{"compound": "W6GeSi2", "space_group": "P-62m, No. 189", "system": "using the Ti6GeSi2 cell parameters", "method": "PBEsol", "average nearest-neighbor distance [Å]": 2.583, "mean distance between the W site and its first-shell neighbors [Å]": 2.749}
{"compound": "Ga2ZnCu2Se5", "space_group": "Cm, No. 8", "method": "MACE-MPA-0 (machine-learned potential)", "E_f [eV atom⁻¹]": -0.53}
{"compound": "Ta2Si", "space_group": "I4/mcm, No. 140", "system": "+2.4% (110) biaxial strain", "method": "r2SCAN", "atomic volume [Å³ per atom]": 16.5}
{"compound": "NbAgO3", "space_group": "P4mm, No. 99", "method": "HSE06", "E_f [eV atom⁻¹]": -1.99}
{"compound": "Pb3CdTe4", "space_group": "Pmmm", "system": "+1% biaxial strain in the (001) plane", "method": "GFN1-xTB (tight binding)", "minimum optical phonon frequency ω_min at the Γ point (imaginary modes negative) [cm^-1]": 15.72}
{"compound": "MgNi2AuN", "space_group": "P4/mmm", "method": "r2SCAN", "minimum optical phonon frequency ω_min at the Γ point (imaginary modes negative) [cm^-1]": 107.1, "basal-plane ρ_e-ph at 300 K [μΩ-cm]": 33.88, "c-axis resistivity due to electron-phonon scattering at 300 K [μΩ-cm]": 28.84, "electron-phonon coupling parameter": 0.409, "electron mean free path at 300 K [nm]": 4.278}
{"compound": "PbKCsF6", "space_group": "P3m1, No. 156", "system": "-2% (0001) biaxial strain", "method": "PBEsol", "calculated VBM–CBM gap [eV]": 3.67}
{"compound": "HfTe2", "space_group": "I4/mmm", "method": "rVV10", "remark": "without LO-TO splitting", "maximum zone-center phonon frequency (no LO-TO splitting) [cm^-1]": 148}